Computed values

Crystal  Symmetry  System  Functional  Calculated minimum direct band gap [eV]
Hf3Si2GeN8  Cm  at 10 GPa  evGW0@r2SCAN  1.659